Calculated properties

## zinc-blende GaAs in F-43m, interstitial Fe, charge +1, spin 3/2, about C3v symmetry, nucleus: Fe with 4 Ga at 2.56 to 2.62 Å and 6 As at 2.78 to 2.89 Å, part of the defect and with the most spin
r²SCAN on HSE06 geometries results
N↑ − N↓ in the atom's Voronoi cell: 2.842 electrons

## orthorhombic Hf0.5Zr0.5O2 between TiN(111) electrodes, Ti atom (bonded to 4 N at 2.02 to 2.11 Å and 1 O at 2.11 Å; 3.0 Å from the defect's centre; in the electrode's outer plane that the polarization points towards) at a Ti vacancy (in the electrode's outer plane that the polarization points towards) in a stack
r²SCAN ΔSCF results
remark: atoms' shifts narrowly missed their lab check; one small model of the interface; atoms move off their sites; the stack's own moments are left out
Ti 2p3/2 CEBE (zero at EF, scale calibrated to one measured line): 454.58 eV
Ti 2p BE shift vs. the mean BE inside the defect-free electrode: -0.54 eV

## 4H-SiC, vanadium at the Si position adjacent to B at the C position, 4H polytype, charge -1, spin 1/2, on the quasi-cubic site of C and the quasi-cubic site of Si, about Cs symmetry, nucleus: C with 3 Si at 1.85 to 1.87 Å and 1 V at 1.97 Å, 1.97 Å from the atom with the most spin
r²SCAN on HSE06 geometries results
remark: a mean over unlike nuclei or directions; sensitive to the k-mesh; in a test radical the isotropic part was over 25% off the all-electron value
A_iso(¹³C): -17.3 MHz
¹³C anisotropic hyperfine parameter b (A∥ = a + 2b): -1.06 MHz

## gaseous Nb(SH)2, name: bis(sulfanyl)niobium
binary-encounter-Bethe (BEB) theory on G0W0 levels//ωB97X-D3(BJ) results
remark: not checked against measurements
total electron-impact ionization cross section at 50 eV: 14.9 Å²
total electron-impact ionization cross section at 70 eV: 14.9 Å²
total electron-impact ionization cross section at 100 eV: 13.9 Å²
total electron-impact ionization cross section at 200 eV: 10.4 Å²
total electron-impact ionization cross section at 500 eV: 5.84 Å²
total electron-impact ionization cross section at 1000 eV: 3.48 Å²

## I-adsorbed Ru(101̄0) (θ = 4.4 I/nm², initially adsorbate-free surface), reaction 1/2 I2(g) → I(surface), 0.92 nm² slab cell
rev-vdW-DF2//r²SCAN+rVV10 results
remark: r2SCAN+rVV10 missed its lab check; r2SCAN+rVV10's magnetism here may be an artefact
mean energy change of the reaction on going from zero to this coverage: -2.47 eV
avg. reaction energy, initial coverage 2.2 nm⁻², final coverage as stated: -2.49 eV

## aqueous cleavage of the Ti-N bond of Ti(OH)3-NHTi(OH)3 (a cluster model of the oxidised surface of a nitride of Ti) by water (helped by NH3), 3 extra explicit H2O, [etchant] = 1 M, hydrolysis pathway
LC-ωPBE-D3(BJ)/SMD//B3LYP-D4 results
remark: this method missed its lab check; the metal has fewer neighbors than in many solids, so may react far more easily than its film; the metal may hold too few waters; ωB97M-V's barriers on metals are below measured ones; forms with a further bridge, which can be much lower, were left out
activation free energy at 25 °C (largest rise from the reactants or any earlier minimum): 24.0 kJ/mol
base-10 logarithm of the per-bond Eyring rate in s⁻¹ at 25 °C and an etchant concentration of 1 mol L⁻¹: 8.6

## Si₂N₂O, recoiling O atom, sinoite (c < b < a), bonded to 2 Si, 200-atom model, 0 K, kick ~3° from [100], 18° from aiming at a bonded neighbour, trajectory line 0.5 Å from the Si atom 1.6 Å ahead, 35.7 eV knock-on, one trajectory
RPBE on r²SCAN geometries results
remark: not checked against measurements
stored energy of the relaxed damage: 7.76 eV

## vacancy-compensated Al-doped Pca2₁ HfO₂, Al on 12.5% of cation sites and vacancies on 3.12% of O sites, (001) thin film, -2% epitaxial strain, one Hf₂₈Al₄O₆₂ SQS supercell, lowest unconstrained path found for ferroelectric switching of 32 f.u.
DFT (LDA) results
remark: not checked against measurements; a more distorted form of the stress-free polar phase is lower
ferroelectric switching barrier: 1.5 meV per formula unit

## gas-phase dissociation La(NHMe)3⁺ (rearranged) → La(NHMe)2⁺ (rearranged) + NHMe
ωB97M-V//ωB97X-D3(BJ) results
remark: not checked against measurements
dissociation energy at 0 K: 1.37 eV

## GaN (P63mc) at a doping level of 1.2×10²¹ cm⁻³ (2.78% substitution of N by Sn), periodic dopants in charge state q = 0, undoped lattice parameters from r2SCAN, w/o SOC
LAK on r²SCAN geometries results
remark: not checked against measurements
calculated dopant-induced band-gap change ΔEg between host-derived band edges: 0.179 eV

## HfSiO4 in I41/amd, Fe on Hf's site, net spin 7 μB at charge +1 and 6 μB at charge 0, in a metastable form at charge 0
hybrid DFT (HSE06) results
remark: from an extrapolated curve; such values missed their lab check
E_rel (q = +1, from the q = 0 geometry): 1.30 eV
Huang–Rhys factor in charge state +1, starting from the geometry of charge state 0: 41

## CuAu-I GaAlAs₂, Zr at the Ga position, atomically ordered alloy
DD-RSH-CAM results
remark: less sure for a partly filled d or f shell; a charge may not be stable; this method missed its lab check
(0/1−) acceptor level below the conduction band: 0.01 eV

## alpha-quartz SiO2 in P3221, Ge on Si's site next to interstitial F, in its lowest form at each charge
DD-r²SCAN results
remark: the supercell may bias an open shell's anisotropy; not checked against measurements
minimum principal component of the elastic dipole tensor for q = 0 (positive = expansive): -1.2 eV
second-largest principal component of the elastic dipole tensor for charge state 0 (positive if the defect expands the lattice): 0.7 eV
largest eigenvalue of the defect force-dipole tensor at charge 0 (positive when the defect expands the lattice): 12.6 eV

## gaseous ZnCl(acac), name: (acetylacetonato)chlorozinc
binary-encounter-Bethe (BEB) theory on G0W0 levels//ωB97X-D3(BJ) results
remark: not checked against measurements
electron kinetic energy at the ionisation cross-section peak (E_peak): 84 eV

## the sublimation 2 MoSF4(s) → Mo2F8S2(g), chain structure, space group Pca21, 24 formula units per primitive cell
r²SCAN-D4//rev-vdW-DF2 results
remark: the same calculation in rev-vdW-DF2 missed its lab check on differences between like compounds; the volume may be wrong, to judge by measurements
static sublimation energy without vibrational contributions: 93.7 kJ/mol
subl. enthalpy (298 K, ΔE_static − 2RT approximation): 88.8 kJ/mol

## SiO₂ film on the Si(001) substrate in model 3, Si atom (bonded to 3 O at 1.61 to 1.65 Å and 1 Si at 2.53 Å; 1.3 Å from the defect's centre; 5.6 Å into the amorphous SiO2 from the other interface) at an O vacancy (charge 0; 5.6 Å into the amorphous SiO2 from the interface) in a stack
hybrid DFT (HSE06) results
remark: one small model of the interface
IAO partial charge on Si in the ground state: 1.40 e

## gas-phase dissociative electron attachment e⁻ + La(OH)(OEt)2 → La(OH)(OEt)⁻ + OEt
PBE0-D3(BJ)//ωB97X-D3(BJ) results
remark: not checked against measurements; a structure keeps a stray imaginary mode
0 K thermochemical threshold energy: 3.86 eV

## amorphous In-Zn-O with In:Zn = 1:3, O atom (bonded to 2 In and 2 Zn; 3.13 Å from the defect) (the lower in shift of 2 such) at an O vacancy holding one H (charge +1; as H on metal; the missing O was bonded to 1 In and 3 Zn; nearest metals Zn at 1.8 Å, Zn at 2.0 Å, In at 2.4 Å, Zn at 2.5 Å and Zn at 3.0 Å)
DFT (r2SCAN) results
remark: not checked against measurements; a learned potential made the glass; without the cell's charged background, about 0.2 eV higher per unit of positive charge; with the core hole its sign may differ
O 1s binding energy shift in the initial-state approximation, relative to the O mean in the pristine film: 0.00 eV
defect-induced initial-state shift in the O 1s binding energy of the same atom: 0.06 eV

## GaAs (F-43m) at a substitutional P doping level of 3.4×10²⁰ cm⁻³ (As-site dopant fraction x = 1.56%), periodic dopants in charge state q = 0, undoped lattice parameters from r2SCAN, w/o SOC
DFT (r2SCAN) results
remark: the same calculation in HSE06 missed its lab check
calculated dopant-induced band-gap change ΔEg between host-derived band edges: 0.005 eV

## TaC in Fm3̄m, no. 225, free-standing 1.16 nm thick (111) film, 9 atomic planes, both outermost planes Ta, [101̄] transport at 300 K
DFT (r2SCAN) results
remark: not checked against measurements
ballistic conductance per unit width at E − EF = -0.2 eV: 5.19 G₀/nm
ballistic conductance per unit width at E − EF = -0.1 eV: 4.97 G₀/nm
ballistic conductance per unit width at E − EF = +0.1 eV: 8.67 G₀/nm
ballistic conductance per unit width at E − EF = +0.2 eV: 9.44 G₀/nm

## silver interstitial in amorphous LaAlO₃, q = +1, cell-to-cell mean
DD-PBE0 on r²SCAN geometries results
remark: not checked against measurements; a learned potential made the glass
migration barrier over 10 Å from the lowest-energy site: 2.01 eV

## TiN in Fm3̄m, no. 225, pure shear stress on the (111) plane in the [11̄0] direction
RPBE results
remark: past the first instability in r2SCAN
true stress in shear at 21% strain: 28.7 GPa
true stress in shear at 24.5% strain: 29.1 GPa
true stress in shear at 28% strain: 28.2 GPa

## rutile SnO2 in P42/mnm, Fe on Sn's site, in its lowest form at each charge
hybrid DFT (HSE06) results
remark: not checked against measurements
(1+/0) donor level above the valence band: 0.61 eV
pressure coefficient of ε(+1/0) − EV: 28 meV/GPa
d[EC − ε(+1/0)]/dP: 27 meV/GPa

## h-BN-like ZnS with 16.7% Cd substitution on the cation sublattice, layers constrained to be planar, no applied stress, one SQS realization with cell contents Zn₄₀Cd₈S₄₈
HSE06 on r²SCAN+rVV10 geometries results
remark: not checked against measurements
valence band offset relative to the wurtzite phase (anion-aligned): 0.03 eV
conduction-band offset relative to the wurtzite phase, aligned at the anions: -0.59 eV

## anatase TiO2 in I41/amd, Mg on Ti's site, net spin 2 μB at charge +2 and 1 μB at charge +1
HISS + one-dimensional multiphonon theory with HSE06 coupling results
remark: the same atoms are lower as another defect; other routes probably dominate; such values missed their lab check badly, and real capture can be far faster
direct nonradiative multiphonon electron capture cross section at T = 300 K, initial charge state +2: 8.5e-22 cm²

## CuYP₂S₆ monolayer with the CuInP₂S₆ prototype structure, uniform polarization reversal at fixed lattice, starting with the dipole pointing up, s is the path length over all atoms
r²SCAN+rVV10 results
remark: not checked against measurements
z of the mobile cation relative to the layer's middle at s = 0.29 Å: 1.00 Å
z of the mobile cation relative to the layer's middle at s = 0.58 Å: 0.74 Å
z of the mobile cation relative to the layer's middle at s = 0.9 Å: 0.48 Å
z of the mobile cation relative to the layer's middle at s = 1.2 Å: 0.24 Å
z of the mobile cation relative to the layer's middle at s = 1.51 Å: 0.00 Å

## MFM capacitor at 0 V (ferroelectric: Pca21 Hf₀.₅Zr₀.₅O₂ (001), both electrodes: Si-terminated WSi₂ (001)), 8 cation planes thick, ordered alloy, tetragonal WSi2 strained to fit the film, abrupt single-domain model, polarization counted from cubic fluorite
PBEsol on r²SCAN+rVV10 geometries results
remark: not checked against measurements
through-thickness electric field in the film (positive along P, negative against it): 4.9 MV/cm

## bare GaSb(110), reaction SiH4(g) → SiH3* + H* (dissociative adsorption; SiH3 goes to the Ga atom and H to the Sb atom) at two bonded surface atoms (bare Ga and bare Sb), in-plane supercell area 1.58 nm²
transition-state theory on r²SCAN+rVV10 results
remark: this method missed its lab check on barriers
log10 of the reaction rate per free site in s⁻¹ from the gas at 1 Torr and 400 °C: -2.6
log10 of the reaction rate per free site in s⁻¹ from the gas at 1 Torr and 550 °C: -1.4
log10 of the reaction rate per free site in s⁻¹ from the gas at 1 Torr and 700 °C: -0.6
log10[k(400 °C)/s⁻¹], starting from the adsorbed state: 4.2
log10[k(550 °C)/s⁻¹], starting from the adsorbed state: 5.6
log10[k(700 °C)/s⁻¹], starting from the adsorbed state: 6.7

## C substituting for Si at the Σ3 (111)[1-10] symmetric tilt grain boundary in diamond-cubic Si, substituting on the most open Si site, charge 0, one solute atom per 1.16 nm²
DFT (r2SCAN) results
remark: not checked against measurements
E_seg relative to a substitutional site in bulk Si (negative if bound): 0.20 eV

## gaseous HfOCl2, name: dichlorooxohafnium
binary-encounter-Bethe (BEB) theory on G0W0 levels//ωB97X-D3(BJ) results
remark: not checked against measurements
total electron-impact ionization cross section at 12 eV: 0.0958 Å²
total electron-impact ionization cross section at 15 eV: 1.80 Å²
total electron-impact ionization cross section at 20 eV: 4.89 Å²
total electron-impact ionization cross section at 30 eV: 8.78 Å²
total electron-impact ionization cross section at 50 eV: 11.9 Å²
total electron-impact ionization cross section at 70 eV: 12.6 Å²

## the (20-21)[1-210] symmetric tilt grain boundary in hcp Hf
LAK + Landauer transport results
remark: the same calculation in r2SCAN missed its lab check
AR: 1.83 fΩ m²
mean electron reflectivity: 48.1 %
G/A (Landauer): 0.2633 ×10¹⁵ S/m²

## a-HfO₂/a-InGaZnO₄ stack, O atom (bonded to 1 Ga at 1.91 Å, 2 Zn at 2.02 to 2.16 Å and 1 Sn at 2.15 Å; bonded to the added Sn; 1.7 Å into the amorphous InGaZnO4 from the interface) at Sn on Ga's site (charge +1; 3.3 Å into the amorphous InGaZnO4 from the interface) in a stack
r²SCAN ΔSCF on HSE06 geometries results
remark: atoms' shifts narrowly missed their lab check; one small model of the interface; includes a wider rearrangement of the stack
O 1s BE shift vs. the same atom without the defect: 0.94 eV